compound  symmetry  theory  cell volume per atom [Å³/atom]
HfNb3C4  Cmmm  HISS  11.3